Formula; Symmetry; Case; Functional; Remark; Carbon–carbon bond distance (shortest in the defect centre) [angstrom]; C–C distance, 4th shortest at the defect [angstrom]; net μ_spin [μ_B]
carbon; #227; C–C defect pair (Cᵢ–Cᵢ), q = 0, point group C1; r2SCAN meta-GGA; the defect has a further local mode, which wasn't calculated; 1.284; 1.377; 0